Simulation summary

1. PtSi growth on Si-terminated PtSi(011) (unit cell with b < a < c) by thermal ALD with Pt(PF<sub>3</sub>)<sub>4</sub>, SiCl<sub>4</sub> and H<sub>2</sub> dosed in that order, doses: 10 Pa for 2 s then 100 Pa for 10 s then 100 Pa for 10 s, with 5 s purges: a mean-field microkinetic model on r²SCAN+rVV10//rev-vdW-DF2 (worse than guessing on published processes) (remark: this model missed its lab check; growth from the precursor alone may be false; saturation is unsure, as dense layers rebuild the surface; unlimited, CVD-like growth from an endless supply of gas, off the film's composition, with solid Pt5P2 favoured) net Pt atom uptake per ALD cycle at 400 °C 5.1 atoms/nm², net Si atom uptake per ALD cycle at 400 °C 0.00 atoms/nm²